| Crystal | Symmetry | Functional | Result |
|---|---|---|---|
| HfRuTe | F-43m | r2SCAN | average volume per atom 20 Å³/atom |
| RbNiUTe3 | P21/m | r²SCAN+rVV10 | calculated energy band gap 0.0 eV |